Calculated properties

With r2SCAN, we obtain for silicon mononitride (No. 36) a formation energy of -0.98 eV/atom.
With r2SCAN, we obtain for pyrite-type copper diselenide a density of 6.38 g/cm³, an energy above competing phases of 6 meV/atom, a cohesive energy of 3.11 eV/atom and a states at Fermi level of 0.57 per eV per atom.
With PBEsol, we obtain for LiRhN (No. 187) a formation energy of -0.04 eV/atom.
With r²SCAN+U, we obtain for MgNiF6 (R-3) a bulk modulus of 46 GPa.
With r2SCAN, we obtain for Cs<sub>3</sub>(PF<sub>6</sub>)<sub>2</sub>I (No. 167) a net magnetic moment of 0.00 μB/atom.
With r²SCAN+rVV10, we obtain for K<sub>2</sub>Na(BF<sub>4</sub>)<sub>3</sub> (No. 19) an energy above competing phases of 43 meV/atom.
Calculations on Lu<sub>2</sub>YCu (No. 123) with r2SCAN (remark: the magnetic order is undecided) yield a largest atomic moment of 0.23 μB, a magnetisation of 0.08 T, a size of the spin polarisation at Fermi level of 2 % and a lead of parallel spins over the best other order of 1 meV per magnetic atom.
In experiments on Li2MoO4 (rhombohedral R-3), the static permittivity is 5.61 (ceramic, microwave frequency, cold sintered, 95.7% dense). With r2SCAN, we obtain for lithium molybdate (No. 82) a static dielectric constant of 5.2.
With rev-vdW-DF2, we obtain for LaGaOI2 (P4/nmm) a net magnetic moment of 0.00 μB/atom.
With HSE06, we obtain for NaLuTi<sub>2</sub>O<sub>6</sub> (No. 146) an electronic permittivity of 4.13, a lowest optical vibration at Γ of 151 cm⁻¹ and a highest vibration at Γ, with the longitudinal shift of 809 cm⁻¹.
With HSE06, we obtain for RhIrBeB<sub>2</sub> (No. 129) a net magnetic moment of 0.00 μB/atom.
Calculations on MgB<sub>8</sub>O<sub>6</sub> (No. 12) (temperature: 300) with r2SCAN yield a lattice thermal conductivity in its best direction at 300 K by the Boltzmann equation in r2SCAN of 28.64 W/(m K), a lattice thermal conductivity in r2SCAN at 300 K in the worst direction of 9.82 W/(m K), a ratio of the lattice thermal conductivity in r2SCAN at 300 K in the best direction to that in the worst of 2.9, a mean lattice thermal conductivity with one isotope of each element at 300 K by the Boltzmann equation in r2SCAN of 20.74 W/(m K), a mean width of the phonons, as a share of their frequency, in r2SCAN at 300 K of 1.0 % and a share of the lattice thermal conductivity that is tunnelling between modes at 300 K by the Boltzmann equation in r2SCAN of 2 %.
Calculations on zinc-blende CuCl (F-43m) (temperature: 600, doping: 21) with r2SCAN yield a peak power factor with electrons at 600 K for 10 fs along the best axis of 5.9 μW/(cm K²), a conductivity mass with 10²¹ holes per cm³ at 600 K of 2.28 mₑ, a complexity factor with 10²¹ holes per cm³ at 600 K of 2.8 and a peak power factor with holes at 600 K for 10 fs along the best axis of 46.4 μW/(cm K²).
Calculations on Cs<sub>2</sub>LiPS<sub>4</sub> (No. 44) (temperature: 300) with Boltzmann equation in r²SCAN yield a mean lattice thermal conductivity in r2SCAN at 300 K of 0.64 W/(m K), a lattice thermal conductivity in its worst direction at 300 K by the Boltzmann equation in r2SCAN of 0.42 W/(m K), a ratio of the best direction's lattice thermal conductivity to the worst's at 300 K by the Boltzmann equation in r2SCAN of 2.03, a mean width of the phonons, as a share of their frequency, at 300 K by the Boltzmann equation in r2SCAN of 6.7 % and a share of the lattice thermal conductivity that is tunnelling between modes at 300 K by the Boltzmann equation in r2SCAN of 16 %.
With r2SCAN, we obtain for Na<sub>2</sub>CaHg (No. 99) a volume of 32.0 Å³/atom.
With DD-r²SCANH with spin-orbit coupling, we obtain for KSnP (P63mc) a theoretical band gap of 1.69 eV.
With phonons alone in PBEsol, at 300 K, we obtain for CuS (Cm) a mean free path of electrons at 300 K of 8.5 nm.
Calculations on vacancy-ordered double perovskite rubidium hexachlorotitanate with r²SCAN+rVV10 yield a net magnetic moment of 0.00 μB/atom.
Calculations on aluminum oxybromide (No. 14) with r²SCAN+rVV10 yield a density of 3.25 g/cm³, an energy above competing phases of 45 meV/atom and a cohesive energy of 5.07 eV/atom.
With r2SCAN, we obtain for BaSrSnO<sub>4</sub> (No. 36) a formation energy of -2.61 eV/atom.
With anisotropic Eliashberg theory in r²SCAN, we obtain for ThRh<sub>2</sub>Ge<sub>2</sub> (No. 129) a superconducting temperature by anisotropic Eliashberg theory in r2SCAN of 3.9 K.
With a calculation of effective masses (r²SCAN on HSE06's structure, without spin-orbit coupling), we obtain for wolframite indium tantalate a mean hole mass of 2.92 mₑ, a density-of-states mass of the electrons of 1.90 mₑ, an electron mass in the lightest direction of 0.73 mₑ, an electron mass in the heaviest direction of 2.20 mₑ, an electrons' distance to the next band at their edge of 0.54 eV and a density-of-states mass of the holes of 4.31 mₑ.
With r2SCAN, we obtain for Ca<sub>2</sub>AgTa<sub>3</sub>O<sub>10</sub> (No. 119) a net magnetic moment of 0.00 μB/atom.
Calculations on Ca4F7 (Immm) with r²SCAN+rVV10 yield a formation energy of -4.05 eV/atom.
With r²SCAN+rVV10, we obtain for KSeS (No. 122) a volume of 29.3 Å³/atom.
With HSE06, we obtain for BaCuSbSe<sub>3</sub> (No. 11) a theoretical band gap of 1.32 eV.
With PBE, we obtain for KCu<sub>4</sub>P<sub>2</sub> (No. 166) (wavelength: 633, thickness: 10) a least plasma energy over polarisations of 0.21 eV, a width of the clear window above the lowest plasmon of 0.00 eV, a reflectance at 633 nm of 38 %, a plasmonic quality −ε1/ε2 at 633 nm of 0.00, a lightness L* of 72 and a redness a* of -4.
Calculations on SrSbF (No. 129) with r²SCAN, for the best-conducting or the mean polarisation yield a photon energy at which transitions between bands give an ε2 of 1 for the best-conducting or the mean polarisation of 0.65 eV and an energy of the lowest plasmon for the best-conducting or the mean polarisation of 7.26 eV.
Calculations on CdSn4Te5 (I4/m) with r2SCAN yield a net magnetic moment of 0.00 μB/atom.
Calculations on KPtB (No. 187) with r2SCAN yield a least plasma energy over polarisations of 1.19 eV, a share of sunlight that a flat surface absorbs of 43 %, a plasmonic quality −ε1/ε2 at 633 nm of 0.00, a reflectance at 633 nm of 50 %, a transmittance of daylight through a film 10 nm thick of 52 % and a contrast of the reflectance between polarisations at 633 nm of 50 points.
With r2SCAN, we obtain for Tl<sub>3</sub>ReO<sub>5</sub> (No. 107) a theoretical least direct gap of 2.55 eV.
Calculations on delafossite copper indium oxide with r²SCAN+rVV10 yield a theoretical Kane energy of the transition across the least direct gap of 0.00 eV.